DFT results

transition-state theory on rev-vdW-DF2//r2SCAN+rVV10 run on bare TiN(100) surface, reaction CH3O3S* + H2 → MeSO3H + H* at a full inhibitor layer of methanesulfonic acid (bound by MeSO3H → CH3SO3* + ½ H2; 5.6 per nm²), lateral cell area 1.78 nm², under 10 Pa of gas (remark: r2SCAN+rVV10 missed its lab check on layers' densities and losses) finished: lg(r_net / s⁻¹) per site, competing pathways excluded, T = 150 °C = -28.3, lg(r_net / s⁻¹) per site, competing pathways excluded, T = 250 °C = -22.3, lg(r_net / s⁻¹) per site, competing pathways excluded, T = 350 °C = -18.3, lg(r_net / s⁻¹) per site, competing pathways excluded, T = 450 °C = -15.4
optB88-vdW//r2SCAN+rVV10 run on bare Ru(0001), reaction HfCp2Me2 → C12H15Hf* + H* (by C-H scission; HfCp2Me2 = bis(cyclopentadienyl)dimethylhafnium) at a full inhibitor layer of trimethoxy(propyl)silane (bound by Si(nPr)(OMe)3 → SiC6H15O3* + ½ H2; 1.9 per nm²), 1.57 nm² cell (remark: not checked against measurements; an unconfirmed saddle; the inhibitors move aside, over an unknown barrier) finished: saddle-point energy relative to the isolated reactants = 0.79 eV, E_a from the adsorbed state = 1.63 eV, inhibitor-induced shift in transition-state energy (inhibited minus uninhibited surface, each at its best site) = 1.75 eV
r2SCAN+rVV10 run on Ir (111), bare, MoF6 adsorbed, 1.02 nm² periodic slab model (remark: the adsorbed molecule has a nearly broken bond) finished: Δμ_z of the cell on adsorption, with z along the outward normal and positive meaning positive end outward = -0.54 e Å, work function change upon adsorption = 0.96 eV, ZPE correction to E_ads = 0.00 eV, entropy change on adsorption (harmonic approximation, 250 °C, 1 bar) = -173 J/(mol K)
r2SCAN+rVV10 run on W (110), bare, reaction MoCl5 → MoCl4* + Cl* at a full inhibitor layer of imidazole (bound by imidazole → C3H3N2* + ½ H2; 6.1 per nm²), 1.48 nm² periodic slab model (remark: the inhibitors move aside, over an unknown barrier) finished: reacting Mo-Cl distance at the transition state = 2.66 Å, reacting Cl-W distance at the transition state = 2.95 Å
transition-state theory on r2SCAN+rVV10 run on amorphous Al2O3 with 7.2 OH per nm², trimethylindium adsorbed on a full inhibitor layer of (dimethylamino)trimethylsilane (bound by SiMe3(NMe2) + H* → SiC3H9* + C2H7N; 2.7 per nm²), less one molecule per cell,, 1.11 nm² cell (remark: not checked against measurements; one patch of a glass that a learned potential made; the slab has a lower form; with estimated vibrations) finished: Arrhenius parameter E_a of molecular desorption at 250 °C = 1.29 eV, log10 of the prefactor of molecular desorption in s⁻¹ at 250 °C = 19.9, log10 of the first-order rate constant for molecular desorption in s⁻¹ at 150 °C = 4.5, log10 of the first-order rate constant for molecular desorption in s⁻¹ at 250 °C = 7.5, log10 of the first-order rate constant for molecular desorption in s⁻¹ at 350 °C = 9.4
transition-state theory on optB88-vdW//r2SCAN+rVV10 run on OH-terminated a-MoO3 (4.1 OH/nm²) as a model for molybdenum native oxide, tricarbonyl(trimethylenemethane)ruthenium adsorbed on a full inhibitor layer of ethanol (bound by EtOH + OH* → C2H5O* + H2O; 3.4 per nm²), less one molecule per cell,, 1.46 nm² periodic slab model (remark: not checked against measurements; one patch of a glass that a learned potential made; with estimated vibrations) finished: Arrhenius parameter E_a of molecular desorption at 250 °C = 0.80 eV, log10 of the first-order rate constant for molecular desorption in s⁻¹ at 150 °C = 8.0, log10 of the first-order rate constant for molecular desorption in s⁻¹ at 250 °C = 9.9, log10 of the first-order rate constant for molecular desorption in s⁻¹ at 350 °C = 11.1
ωB97M-V//r2SCAN+rVV10 run on a-SiO2 (4.1 OH/nm²), reaction [C6H6O3P]* + Ru(tmm)(CO)3 → [C6H6O3P]Ru(tmm)(CO)2* + CO (Ru(tmm)(CO)3 = tricarbonyl(trimethylenemethane)ruthenium) at a full inhibitor layer of phenylphosphonic acid (bound by PhPO3H2 + OH* → PC6H6O3* + H2O; 3.4 per nm²), less one molecule per cell,, 1.45 nm² periodic slab model (remark: not checked against measurements; an unconfirmed saddle; one patch of a glass that a learned potential made; the slab has a lower form) finished: saddle-point energy relative to the isolated reactants = 0.80 eV, E_a from the adsorbed state = 1.68 eV
transition-state theory on rev-vdW-DF2//r2SCAN+rVV10 run on Mo (110), bare, reaction [C4H7O]* + MoF6 → F* + [C4H7O]MoF5* at a full inhibitor layer of butanal (bound by butanal → C4H7O* + ½ H2; 5.9 per nm²), less one molecule per cell,, lateral cell area 1.54 nm², under 10 Pa of gas (remark: not checked against measurements; from a constrained structure, not a true saddle; the adsorbed precursor is ionized, so this holds only at about one per cell; the product can fall back, so it assumes a further step that takes 1 s; with estimated vibrations) finished: lg(r_net / s⁻¹) per site, competing pathways excluded, T = 250 °C = -4.6, lg(r_net / s⁻¹) per site, competing pathways excluded, T = 400 °C = -5.5, lg(r_net / s⁻¹) per site, competing pathways excluded, T = 550 °C = -6.7
transition-state theory on rev-vdW-DF2//r2SCAN+rVV10 run on a-HfO2 (6.7 OH/nm²), reaction [C4H9S]* + HfCp2Me2 → Me* + [C4H9S]Hf(C5H5)2Me (HfCp2Me2 = bis(cyclopentadienyl)dimethylhafnium) at a full inhibitor layer of butanethiol (bound by BuSH + OH* → C4H9S* + H2O; 3.3 per nm²), less one molecule per cell,, lateral cell area 1.19 nm², under 10 Pa of gas (remark: not checked against measurements; an unconfirmed saddle; one patch of a glass that a learned potential made; with estimated vibrations) finished: log10 of the first-order rate constant for reaction of the adsorbed species, in s⁻¹, at 250 °C = -0.5
r2SCAN+rVV10 run on bare Cu(111), reaction C4H11O3Si* + H2 → Si(nBu)(OH)3 + H* at a full inhibitor layer of butyltrihydroxysilane (bound by Si(nBu)(OH)3 → SiC4H11O3* + ½ H2; 5.4 per nm²), 1.48 nm² cell (remark: this method missed its lab check on layers' densities and losses; the reference surface relaxed to a lower form; the saddle may be that of another motion; the top comes before the co-reactant splits) finished: saddle-point energy relative to the isolated reactants = 1.14 eV, largest barrier from any local minimum along the path = 0.98 eV
rev-vdW-DF2//r2SCAN+rVV10 run on bare cubic TaN(100), distorted, reaction Mo(cht)(CO)3 → C10H7MoO3* + H* (by C-H scission, on the surface's metal atoms; Mo(cht)(CO)3 = tricarbonyl(cycloheptatriene)molybdenum), 1.54 nm² cell (remark: not checked against measurements; its electronic state is in doubt; the ideal slab's distortion is peculiar to this cell) finished: energy change of reaction from isolated reactants to adsorbed products = -3.22 eV
RPBE//r2SCAN+rVV10 run on bare Ta(110), Mo(CO)6 adsorbed, 1.23 nm² cell (remark: not checked against measurements; a bond of the adsorbed molecule is much longer than in the gas) finished: energy change on adsorption of the intact molecule (negative if bound) = -4.74 eV
HSE06-D3(BJ)//r2SCAN+rVV10 run on Si0.5Ge0.5(100)-(2×1) slab with one H adsorbed on each atom of the surface dimers, reaction Si-H* + RuO4 → Si-(RuO4·H)*, 1.22 nm² periodic slab model (remark: not checked against measurements; one random arrangement of the alloy) finished: energy change of reaction from isolated reactants to adsorbed products = -3.63 eV
optB88-vdW//r2SCAN+rVV10 run on Si(110):H with one Si–H bond per top-layer atom, reaction Si-H* + Hf(MeCp)2Me(OMe) → Si-Hf(MeCp)2Me* + MeOH (Hf(MeCp)2Me(OMe) = methoxo(methyl)bis(methylcyclopentadienyl)hafnium), 1.25 nm² periodic slab model (remark: not checked against measurements) finished: energy change of reaction from isolated reactants to adsorbed products = 1.17 eV, E(separated products) − E(separated reactants) = 1.63 eV, energy of the separated products relative to the separated reactants, with surface annealing = 1.20 eV, by-product desorption energy = 0.46 eV
optB88-vdW//r2SCAN+rVV10 run on hydroxylated m-ZrO2(-111) surface (4.5 bridging OH/nm²), reaction [C4H9S]* + Zr(NMe2)4 → NMe2* + [C4H9S]Zr(NMe2)3 (Zr(NMe2)4 = tetrakis(dimethylamido)zirconium) at a full inhibitor layer of butanethiol (bound by BuSH + OH* → C4H9S* + H2O; 3.0 per nm²), 1.33 nm² periodic slab model (remark: not checked against measurements) finished: E(separated products) − E(separated reactants) = 0.85 eV
transition-state theory on rev-vdW-DF2//r2SCAN+rVV10 run on amorphous Si3N4 with 4.3 NH2 and 4.3 NH per nm², triisobutylaluminium adsorbed, 2.33 nm² cell (remark: not checked against measurements; one patch of a glass that a learned potential made; the slab has a lower form) finished: Arrhenius parameter E_a of molecular desorption at 250 °C = 1.68 eV, log10 of the first-order rate constant for molecular desorption in s⁻¹ at 150 °C = 0.0, log10 of the first-order rate constant for molecular desorption in s⁻¹ at 250 °C = 3.8, log10 of the first-order rate constant for molecular desorption in s⁻¹ at 350 °C = 6.4, log10 of the first-order rate constant for molecular desorption in s⁻¹ at 450 °C = 8.2
transition-state theory on optB88-vdW//r2SCAN+rVV10 run on a-TiO2 (4.1 OH/nm²), TiCl4 adsorbed on a full inhibitor layer of acetylacetone (enol) (bound by Hacac + OH* → C5H7O2* + H2O; 2.0 per nm²), 1.46 nm² periodic slab model (remark: not checked against measurements; one patch of a glass that a learned potential made; with estimated vibrations) finished: Arrhenius parameter E_a of molecular desorption at 250 °C = 1.21 eV, log10 of the first-order rate constant for molecular desorption in s⁻¹ at 150 °C = 3.2, log10 of the first-order rate constant for molecular desorption in s⁻¹ at 250 °C = 6.0, log10 of the first-order rate constant for molecular desorption in s⁻¹ at 350 °C = 7.8
r2SCAN+rVV10 run on wurtzite CoO(0001) with 5.7 bridging OH per nm² (a model of cobalt's native oxide), reaction C6H11O* + H2O → C6H12O + OH* at a full inhibitor layer of 3-hexyne (bound by hexyne + H* → C6H11*; 2.8 per nm²), 1.40 nm² cell (remark: this method missed its lab check on layers' densities and losses; a higher saddle may lie on the way; includes a rearrangement of the surface; the top comes before the co-reactant splits) finished: E_a from the adsorbed state = 1.25 eV